Simulation summary

elementary reaction MoO$_2$Cl$_2$(ads) + SiI$_3$(ads) → MoO$_2$Cl(ads) + SiClI$_3$(ads) on Si-terminated hex-MoSi$_2$(10$\bar{1}$1) / rev-vdW-DF2 (remark: this method missed its lab check; the surface itself rearranges; an adsorbate has partly split; a lower path, on which other bonds change too, may exist) / reaction barrier referenced to the separately adsorbed reactants: 2.30 eV
Mo(110), with half a layer of O in threefold hollows (2×1), C atom (bonded to 2 H, O and C; C-O 1.44 Å, C-C 1.51 Å; one of 2 alike) of intact adsorbed Si(OEt)4, coverage 0.89 per nm² / r2SCAN ΔSCF on r2SCAN+rVV10 geometries (remark: its lab check passed, but had no case like this; at best metastable, as a reacted form is lower; the hole is probably overscreened in this small cell) / BE(C 1s) relative to the Fermi edge with single-line experimental calibration: 286.85 eV